HSE06 gives tetragonal Cd1 Rb1 Sb1 (space group P4/nmm, tetragonal) a computed E_g^dir of 0.19 eV.
r2SCAN+rVV10 gives monoclinic Na1 Pb2 S4 Sb1 (space group C2, monoclinic) a total magnetic moment per atom of 0.00 Bohr magnetons per atom.